DFT results

ordered K2PtTe1.5Se0.5 (Cm, monoclinic) / r2SCAN / orientationally averaged effective hole mass (harmonic average) 1.421 m_e / mixing energy relative to K2PtTe2 and K2PtSe2 in the Immm structure 10.63 meV atom⁻¹
Ca4Al3Si (Pmm2, orthorhombic), zinc replacing silicon, substituted fraction x = 1/4 / r2SCAN+SOC / electronic DOS in a window of about ±0.4 eV centered on the Fermi energy 0.536 states/eV per atom
W3MoS4Te4, I substituting for S (site 2 of 2) in a sheet, 1 in 12 / BEEF-vdW (remark: doubtful) / work function 4.2 eV
Ta3Cr (P4/mmm), neutral B interstitial, 32-atom cell, Cr-rich / r2SCAN+rVV10 / ΔEf -0.3 eV
Au2SnSb (R3m, rhombohedral), (11-20) surface plane, 4.1 Å thick film / MS-B86bl (remark: doubtful: it includes the strain energy of another functional's geometry) / surface energy per unit area 0.5 J m⁻²
LiCd3Ti4Al4Ga4 (Fmm2, orthorhombic) / HISS / computed band gap Eg 0.0 eV
TiSi (Cmcm), (010) surface, 18.6 Å film / LDA / work function 3.8 eV
ScZr2Fe, (001)-oriented slab, roughly 8 angstroms thick, using the ordered phase's crystallographic axes, outermost iron atoms replaced by cobalt / r2SCAN / electronic DOS in a window of about ±0.2 eV centered on the Fermi energy 0.914 states/eV per atom / spin polarization around the Fermi energy 9.00 % / highest spin moment of any atom 1.232 Bohr magnetons
V3Mo2Ru (Cmmm), (010) surface, 12.8 Å film / r2SCAN / work function 4.5 eV
Co2HfSi2 (I4/mmm, tetragonal), iridium replacing hafnium, 11.1% Ir doping / HSE06 / electronic DOS in a window of about ±0.4 eV centered on the Fermi energy 0.297 states/eV per atom
ordered Sn0.25Ge0.75O2 (Pmmm, orthorhombic), bismuth replacing germanium (site 3 of 3), substituted fraction x = 1/9 / r2SCAN+D3(BJ)-ATM / computed maximum gap around the Fermi energy 0.844 eV / computed HOMO-LUMO gap 0.000 eV
ordered Cd2Sn2.5Ge0.5O8 (P-1, triclinic), neutral germanium self-interstitial, 26 atoms per supercell / HSE06 / maximum host-atom displacement 1.892 angstrom
gamma-magnesium orthogermanate, boron replacing germanium, substituted fraction x = 1/8 / r2SCAN / substitution energy 2.7 eV
Cu2ZnGeTe4 (I-42m), Ta substituting for Ge, 1 in 4 / HSE06 (remark: doubtful: a missing or small moment may come from starting with too little spin, or none) / computed maximum gap around the Fermi energy 0.427 eV / computed HOMO-LUMO gap 0.000 eV / total spin moment per cell 0.000 Bohr magnetons / highest spin moment of any atom 0.000 Bohr magnetons
Sc6N5 (C2/m) / r2SCAN / closest atom–atom distance 2.159 angstrom
NbWS3Te (Pm), neutral W vacancy, 36-atom cell, from the pure elements / HSE06+D3(BJ) (remark: doubtful: it includes the strain energy of another functional's geometry) / ΔEf 4.7 eV
CdSnWO6 (P42nm, tetragonal) / r2SCAN+rVV10 / formation enthalpy -2.0 eV/atom
CoTi2S4 (C2/m, monoclinic), (010) surface plane, 6.6 Å thick film / HSE06 / work function 4.8 eV
KPtO6I (P312), F substituting for O, 1 in 18 / PBEsol / total spin moment per cell 1 Bohr magnetons / highest spin moment of any atom 0.189 Bohr magnetons
TaRu2RhAl2 (P4mm, tetragonal), neutral rhodium-site vacancy (site 2 of 2), 48-atom supercell, referenced to the pure elements / r2SCAN+SOC (remark: doubtful: it includes the strain energy of another functional's geometry) / ΔEf 2.9 eV
BeZnSi2P4 (I-4, tetragonal), bismuth replacing zinc, substituted fraction x = 1/5 / r2SCAN / substitution energy 4.0 eV
ScPd5Al4 (P4/mmm, tetragonal) / PBEsol / electronic DOS in a window of about ±0.4 eV centered on the Fermi energy 0.448 states/eV per atom
Mg2PtSn (P63/mmc, hexagonal) / PBEsol / formation enthalpy -0.6 eV/atom
ordered Hf0.5Zr0.5O2 (P4/nbm, tetragonal) / HSE06 / atomic volume 11 A^3/atom